Simulation summary

We ran r2SCAN+rVV10 on a gain peak (mostly the Ge-H stretch of GeH bonded to Ge and two Si) in the infrared difference spectrum (after less before, reacting groups only, field normal to the surface, 20 cm-1 line width) of the step PH3(g) → PH2* + H* (at the two atoms of one dimer (bare Ge and bare Ge)) on clean 2×1-reconstructed Si(001) surface (simulation cell of 2.4 nm²) (remark: the product may have lower forms) and found that its harmonic vibrational wavenumber ν̃ is 2082 cm⁻¹. When the aqueous cleavage of the In-N bond of In(OH)F(H2O)-NHIn(OH)2(H2O) (a cluster model of InN) by F⁻ (3 further explicit waters, etchant at 1 mol/L, a path on which the metal first binds the new group) is calculated with ωB97M-V/SMD//B3LYP-D4 (remark: this method missed its lab check; the metal has fewer neighbors than in many solids, so may react far more easily than its film; the metal may hold too few waters; ωB97M-V's barriers on metals are below measured ones; forms with a further bridge, which can be much lower, were left out), the in vacuo electronic energy contribution to the free energy of activation at 25 °C is 18.1 kJ/mol, the continuum solvation contribution to ΔG‡ at 25 °C is 49.1 kJ/mol, the ZPE contribution to ΔG‡ at 25 °C is -2.5 kJ/mol, the ΔH‡_thermal (25 °C, excl. ZPE) is -1.6 kJ/mol and the entropy term (-TΔS) of the free energy barrier at 25 °C is 2.1 kJ/mol. When the point defect K_Ga in GaN is calculated with r²SCAN, the closest potassium–nitrogen distance, charge state -2 is 2.37 Å and the Δr(K) from the lattice site, q = -2 is 0.26 Å. When gaseous ZrO(OH)2⁺ (doublet, cation of: dihydroxooxozirconium) is calculated with ωB97X-D3(BJ), the vibrational zero-point energy is 0.765 eV, the lowest harmonic vibrational frequency is 117 cm⁻¹ and the ω_max (harmonic) is 3890 cm⁻¹.